{"formula": "TiHf2B4N", "sg": "R-3m", "xc": "r²SCAN", "r2SCAN resistivity of a square wire of width 8 nm at 300 K [uOhm cm]": 29.5}
{"formula": "Al2GaN3", "sg": "Pnnm", "xc": "r²SCAN", "elastic shear modulus [GPa]": 119, "Young's modulus [GPa]": 297}